SiO$_2$ (amorphous, 4.1 surface OH per nm²), O atom (in a molecule with no bond to the surface; bonded to C; accepting an H bond from O) of intact adsorbed EtCOOH, adsorbed at an areal density of 0.69/nm² by r²SCAN ΔSCF on r²SCAN+rVV10 geometries (remark: not checked against measurements; one small patch, and a learned potential made the glass; the surface is metastable, as it has a lower form) => core-level O 1s binding-energy shift (relative to O bonded to C in gaseous EtCOOH) -0.35 eV, initial-state part of the O 1s shift (relative to O bonded to C in gaseous EtCOOH) 0.62 eV, final-state (screening) part of the O 1s shift (relative to O bonded to C in gaseous EtCOOH) -0.97 eV
*Al(CH$_3$)F$_2$ → *Al(CH$_3$)F + *F over Mo(321) by rev-vdW-DF2 => breaking Al-F bond distance at the TS 2.64 Å, rigid-slab imaginary frequency at the first-order saddle point, given as a positive number 100 1/cm, Q$_{ads}$^TS (Bader, net) -0.56 e, zero-point energy correction to the forward activation energy -0.02 eV
monoclinic GaInO$_4$Zn [P2/m, #10], vacancy on the O sublattice next to a vacancy on the Ga sublattice, Ga and Zn ordered in rows, charge -1, on the O site with 2 Ga at 1.88 to 2.15 Å and 2 Zn at 1.97 Å, atom: Zn with 4 O at 1.92 to 2.12 Å, 2.2 Å from the defect by PBEsol ΔSCF on r²SCAN geometries (remark: such values missed their lab check, which had only other elements) => Zn 2p BE shift vs. pristine crystal 0.61 eV
L10 AuCu [P4/mmm, #123] by RPBE + Boltzmann transport (remark: the same calculation in r2SCAN missed its lab check; the lattice has imaginary phonons at 295 K in one or more functionals) => phonon-limited electrical resistivity along a at 373 K 4.19 micro-ohm cm, phonon-limited electrical resistivity along c at 373 K 4.54 micro-ohm cm, phonon-limited electrical resistivity at 373 K, averaged over directions 4.30 micro-ohm cm
clean Ru(0001) surface, RuO4 adsorbed on a full inhibitor layer of iodoethane (bound by EtI → C2H4* + I* + ½ H2; 2.5 per nm²), simulation cell cross-section 1.57 nm² by transition-state theory on r²SCAN+rVV10 (remark: not checked against measurements; the inhibitors move aside, over an unknown barrier; with estimated vibrations) => Arrhenius activation energy of molecular desorption at 250 °C 3.34 eV, log10 of the frequency factor for molecular desorption in s⁻¹ at 250 °C 17.7, log10 of the first-order rate constant for molecular desorption in s⁻¹ at 150 °C -22.1, log10 of the first-order rate constant for molecular desorption in s⁻¹ at 250 °C -14.4, log10 of the first-order rate constant for molecular desorption in s⁻¹ at 350 °C -9.3
α-phase Al$_2$O$_3$(0001) surface after hydroxylation, with an areal density of bridging OH of 15.3 nm⁻², reaction O-AlMe2* + H2O2 → O-AlMe(OMe)* + H2O (oxidant's insertion; following O-H* + AlMe3 → O-AlMe2* + CH4; the grafted Al is bonded to one O and one OH of the surface), periodic surface cell, 1.37 nm² by r²SCAN+rVV10 => lower bound on ν$_{imag}$ at the transition state 270 1/cm
Si dangling bond (three Si back bonds) near the interface of HfO$_2$/SiO$_2$/Si(001), 0.6 Å into the Si from interface 4, the lower (001) face of Si against SiO2, total charge 0, reaction: Si-H + H2O → Si-OH + H2 by hybrid DFT (HSE06) (remark: one path at one site in one model; an end point may not be fully relaxed; more than one step, with one saddle converged; the path dips below its start; not checked against measurements) => forward activation energy 1.65 eV
monoclinic HfO2 [P21/c], C on O's site next to Mg on Hf's site, charge +2, at a 3-fold site of O, C1 symmetry by PBEsol at r²SCAN's lattice => ⟨d(C–O)⟩ over 2 O neighbors of the defect C 1.327 Å
disordered RuO$_2$/Ru(0001) with 3.8 OH nm⁻², a stand-in for ruthenium's native oxide, inhibitor layer of aniline (bound by aniline + OH* → C6H6N* + H2O), simulation cell cross-section 1.57 nm² by optB88-vdW//r²SCAN+rVV10 (remark: r2SCAN+rVV10 missed its lab check on layers' densities and losses; its electronic state is in doubt; one patch of a glass that a learned potential made; sensitive to the site) => mean reaction energy of the molecules added between 0 and 0.6 per nm² -0.82 eV, mean reaction energy of the molecules added between 0.6 and 1.3 per nm² -0.93 eV, mean reaction energy of the molecules added between 1.3 and 1.9 per nm² -0.85 eV, mean reaction energy of the molecules added between 1.9 and 2.5 per nm² -0.47 eV, mean reaction energy of the molecules added between 2.5 and 3.2 per nm² -0.81 eV, mean reaction energy of the molecules added between 3.2 and 3.8 per nm² -0.51 eV
Ge–Sn bond oxidation by peracetic acid in water (Ge(OH)$_3$–SnH$_3$ cluster model of GeSn), stepwise oxidation mechanism, 3 additional explicit waters, etchant concentration 1 mol/L by B3LYP-D4/C-PCM (remark: this method missed its lab check; B3LYP-D4 and ωB97M-V disagree, so the saddle may be misplaced) => rise in G at 25 °C evaluated between the same two points as the ωB97M-V barrier 64.6 kJ/mol
diamond cubic Si [Fd-3m], Cd on Si's site, in its lowest form at each charge by DD-r²SCAN => relaxation volume in charge state -2 with the Fermi level at the valence band maximum 9.5 Å^3, relaxation volume (charge state -2, electron reservoir at the CBM) 14.9 Å^3, linear strain dependence of the formation energy under in-plane biaxial tension on (001), defect charge -2, Fermi level pinned at the valence band edge -74 meV/%, strain derivative of the defect formation energy under uniaxial tension along [110], charge state -2, Fermi level at the VBM -35 meV/%
SiCl$_4$ on clean GaP(110), coverage 0.80 per nm², reacted: split into SiCl3 (on P) and Cl (on Ga), 1 Si-Cl bond opened by rev-vdW-DF2//r²SCAN+rVV10 (remark: the same calculation in r2SCAN+rVV10 missed its lab check; other products may be lower) => adsorption energy of the reacted state relative to the gas-phase molecule (negative if exothermic) -1.30 eV
4H-SiC [P63mc], B on C's site next to interstitial H, 4H polytype, charge -1, spin 1/2, on the quasi-cubic site of C, about Cs symmetry, nucleus: Si with 1 H at 1.70 Å, 3 C at 1.87 to 1.89 Å and 1 B at 1.99 Å, 1.7 Å from the atom with the most spin by r²SCAN on HSE06 geometries (remark: this charge is never the stable one) => Voronoi atomic spin population ρ 0.054 electrons
La/Ta co-doped tetragonal ZrO$_2$ (P42/nmc) with 6.25% La and 6.25% Ta on the cation sites, in-plane lattice fixed to the polar phase's (001) plane at -2% biaxial strain, most stable orientation of this phase, one Zr$_{28}$La$_2$Ta$_2$O$_{64}$ special quasirandom structure by DFT (LDA) (remark: the same calculation in r2SCAN+rVV10 missed its lab check) => mean static dielectric constant at fixed strain 51.1, static ε$_r$ normal to the film (constant strain, C$_4$ axis along the film normal) 31.4, ε$_{min}$^S (static, smallest principal value) 29.3, intermediate principal static dielectric constant (strain-clamped) 35.4, largest principal low-frequency dielectric constant, clamped (fixed strain) 88.7
cubic CaCu$_4$In [F-43m, #216], crystal structure from r2SCAN by LAK => ρλ at constant λ 12.0 ×10⁻¹⁶ Ω m²
TiN(111), with a full layer of NH in the places of the next N, reaction N-H* + MoO2Cl2 → N-MoO2Cl* + HCl (first ligand exchange), periodic surface cell, 0.93 nm² by r²SCAN+rVV10 (remark: other bonds change too; the path was followed in a higher electronic state) => ZPE correction to the activation barrier, relative to the adsorbed state 0.00 eV